Computed values

## cubic Ir (space group Fm-3m), freestanding 1.16 nm (100) film, 6 atomic layers, 300 K, current along [011]
PBEsol on rescaled r2SCAN geometries results
remark: not checked against measurements
ballistic conductance per width: 25.8 G₀/nm
ballistic conductance per cross-sectional area: 1.74 ×10¹⁵ S/m²
ratio to the bulk's ballistic conductance per area: 0.850
ratio to the bulk's conductivity (at the same constant relaxation time): 0.682

## cubic Cu (space group Fm-3m), freestanding 0.83 nm (111) film, 4 atomic layers, 300 K, current along [10-1]
RPBE on rescaled r2SCAN geometries results
remark: not checked against measurements
ballistic conductance per width (Fermi level shifted by -0.2 eV): 12.5 G₀/nm
ballistic conductance per width (Fermi level shifted by -0.1 eV): 12.6 G₀/nm
ballistic conductance per width (Fermi level shifted by +0.1 eV): 12.9 G₀/nm
ballistic conductance per width (Fermi level shifted by +0.2 eV): 13.0 G₀/nm

## hexagonal Ru (space group P6_3/mmc), freestanding 1.71 nm (0001) film, 8 atomic layers, with 7.9 O atoms/nm² adsorbed in an ordered layer on the top face, 300 K, current along [1-100]
DFT-r2SCAN results
remark: not checked against measurements
ballistic conductance per width (Fermi level shifted by -0.2 eV): 29.6 G₀/nm
ballistic conductance per width (Fermi level shifted by -0.1 eV): 28.5 G₀/nm
ballistic conductance per width (Fermi level shifted by +0.1 eV): 30.0 G₀/nm
ballistic conductance per width (Fermi level shifted by +0.2 eV): 29.9 G₀/nm

## cubic CoSi2 (space group Fm-3m), freestanding 0.75 nm (110) film, 4 atomic layers, with 5 O atoms/nm² adsorbed in an ordered layer on the top face, 300 K, current along [1-10]
RPBE on rescaled r2SCAN geometries results
remark: not checked against measurements
ballistic conductance per width (Fermi level shifted by -0.2 eV): 6.56 G₀/nm
ballistic conductance per width (Fermi level shifted by -0.1 eV): 6.18 G₀/nm
ballistic conductance per width (Fermi level shifted by +0.1 eV): 6.29 G₀/nm
ballistic conductance per width (Fermi level shifted by +0.2 eV): 6.33 G₀/nm

## cubic AlRu (space group Pm-3m), freestanding 3.01 nm (111) film, 35 atomic layers, both faces Al-terminated, 300 K, current along [10-1]
RPBE on rescaled r2SCAN geometries results
remark: not checked against measurements
ballistic conductance per width (Fermi level shifted by -0.2 eV): 39.5 G₀/nm
ballistic conductance per width (Fermi level shifted by -0.1 eV): 35.8 G₀/nm
ballistic conductance per width (Fermi level shifted by +0.1 eV): 31.9 G₀/nm
ballistic conductance per width (Fermi level shifted by +0.2 eV): 27.3 G₀/nm

## hexagonal MoP (space group P-6m2), freestanding 1.75 nm (0001) film, 11 atomic layers, both faces P-terminated, 300 K, current along [11-20]
PBEsol + non-self-consistent spin-orbit coupling on rescaled r2SCAN geometries results
remark: not checked against measurements
ballistic conductance per width (Fermi level shifted by -0.2 eV): 8.69 G₀/nm
ballistic conductance per width (Fermi level shifted by -0.1 eV): 9.51 G₀/nm
ballistic conductance per width (Fermi level shifted by +0.1 eV): 14.1 G₀/nm
ballistic conductance per width (Fermi level shifted by +0.2 eV): 12.9 G₀/nm

## cubic AlNi (space group Pm-3m), freestanding 0.2 nm (110) film, 1 atomic layer, 300 K, current along [001]
PBEsol on rescaled r2SCAN geometries results
remark: not checked against measurements
ballistic conductance per width: 2.39 G₀/nm
ballistic conductance per cross-sectional area: 0.913 ×10¹⁵ S/m²
ratio to the bulk's ballistic conductance per area: 0.918
ratio to the bulk's conductivity (at the same constant relaxation time): 0.497

## cubic Ag (space group Fm-3m), freestanding 0.73 nm (110) film, 5 atomic layers, 300 K, current along [001]
DFT-r2SCAN results
remark: not checked against measurements
ballistic conductance per width (Fermi level shifted by -0.2 eV): 7.15 G₀/nm
ballistic conductance per width (Fermi level shifted by -0.1 eV): 7.32 G₀/nm
ballistic conductance per width (Fermi level shifted by +0.1 eV): 7.64 G₀/nm
ballistic conductance per width (Fermi level shifted by +0.2 eV): 7.79 G₀/nm

## Mo (space group Im-3m), free-standing 0.45 nm thick (110) film, 2 atomic layers, 300 K, current along [001]
PBEsol on rescaled r2SCAN geometries results
remark: not checked against measurements
ballistic conductance per width (Fermi level shifted by -0.2 eV): 10.9 G₀/nm
ballistic conductance per width (Fermi level shifted by -0.1 eV): 11.3 G₀/nm
ballistic conductance per width (Fermi level shifted by +0.1 eV): 11.5 G₀/nm
ballistic conductance per width (Fermi level shifted by +0.2 eV): 12.1 G₀/nm

## hexagonal WC (space group P-6m2), freestanding 0.76 nm (10-10) film, 6 atomic layers, unlike faces with the top one C-terminated, 300 K, current along [0001]
DFT-r2SCAN results
remark: not checked against measurements; a lower magnetic state may have been missed; magnetic here, unlike the bulk, perhaps spuriously; functionals differ widely on its moments
ballistic conductance per width (Fermi level shifted by -0.2 eV): 7.80 G₀/nm
ballistic conductance per width (Fermi level shifted by -0.1 eV): 8.28 G₀/nm
ballistic conductance per width (Fermi level shifted by +0.1 eV): 8.38 G₀/nm
ballistic conductance per width (Fermi level shifted by +0.2 eV): 8.29 G₀/nm

## tetragonal MoSi2 (space group I4/mmm), freestanding 0.78 nm (001) film, 6 atomic layers, both faces Si-terminated and cut 1.29 Å above the next Mo layer, 300 K, current along [010]
RPBE on rescaled r2SCAN geometries results
remark: not checked against measurements; very sensitive to the Fermi level
ballistic conductance per width: 3.46 G₀/nm
ballistic conductance per cross-sectional area: 0.340 ×10¹⁵ S/m²
ratio to the bulk's ballistic conductance per area: 3.05
ratio to the bulk's conductivity (at the same constant relaxation time): 2.29

## NiSi (space group Pnma), free-standing 0.77 nm thick (100) film, 12 atomic layers, both faces Si-terminated and cut 0.87 Å above the next Ni layer, with 5.4 F atoms/nm² adsorbed in an ordered layer on the top face, 300 K, current along [001]
RPBE on rescaled r2SCAN geometries results
remark: not checked against measurements
ballistic conductance per width (Fermi level shifted by -0.2 eV): 4.64 G₀/nm
ballistic conductance per width (Fermi level shifted by -0.1 eV): 4.10 G₀/nm
ballistic conductance per width (Fermi level shifted by +0.1 eV): 4.23 G₀/nm
ballistic conductance per width (Fermi level shifted by +0.2 eV): 3.60 G₀/nm

## cubic Pt (space group Fm-3m), freestanding 0.39 nm (100) film, 2 atomic layers, 300 K, current along [011]
PBEsol + non-self-consistent spin-orbit coupling results
remark: not checked against measurements
ballistic conductance per width: 6.68 G₀/nm
ballistic conductance per cross-sectional area: 1.32 ×10¹⁵ S/m²
ratio to the bulk's ballistic conductance per area: 0.749
ratio to the bulk's conductivity (at the same constant relaxation time): 0.522

## cubic Rh (space group Fm-3m), freestanding 3.08 nm (111) film, 14 atomic layers, 300 K, current along [1-21]
DFT-r2SCAN results
remark: not checked against measurements; magnetic here, unlike the bulk, perhaps spuriously; functionals differ widely on its moments
ballistic conductance per width: 71.2 G₀/nm
ballistic conductance per cross-sectional area: 1.79 ×10¹⁵ S/m²
ratio to the bulk's ballistic conductance per area: 0.777
ratio to the bulk's conductivity (at the same constant relaxation time): 0.652
share of the ballistic conductance in the majority spin channel: 49 %

## hexagonal TaN (space group P-6m2), freestanding 0.73 nm (11-20) film, 5 atomic layers, 300 K, current along [0001]
PBEsol on rescaled r2SCAN geometries results
remark: not checked against measurements; functionals differ widely on its moments
ballistic conductance per width: 5.71 G₀/nm
ballistic conductance per cross-sectional area: 0.605 ×10¹⁵ S/m²
ratio to the bulk's ballistic conductance per area: 18.9
ratio to the bulk's conductivity (at the same constant relaxation time): 18.5
share of the ballistic conductance in the better-conducting spin channel: 50 %

## cubic AlPt (space group P2_13), freestanding 2.93 nm (100) film, 24 atomic layers, both faces Al/Pt-terminated and cut 0.92 Å above the next Al/Pt layer, 300 K, current along the more conductive in-plane <100> axis
RPBE on rescaled r2SCAN geometries results
remark: not checked against measurements
ballistic conductance per width: 7.08 G₀/nm
ballistic conductance per cross-sectional area: 0.185 ×10¹⁵ S/m²
ratio to the bulk's ballistic conductance per area: 0.798
ratio to the bulk's conductivity (at the same constant relaxation time): 0.768